First-principles data

crystal	system	functional	remark	E_slab+ads − E_slab − E_ads,free [eV]
AlHMe2 adsorbed on bare monoclinic HfO2(-111)	coverage 0.76 per nm², intact	r²SCAN+rVV10	not checked against measurements; counts from the monomer, though the vapour can be largely dimers	-2.80